Calculated properties

With HSE06 hybrid DFT, we obtain for ZrW₂SSe₅ (Cm, #8) (remark: doubtful) a DOS within ~0.2 eV of E_F of 0.148 states/eV per atom.

Calculations on Y₂SiS (I4₁/amd, #141) with WC yield a DOS within ~0.2 eV of E_F of 0.226 states/eV per atom.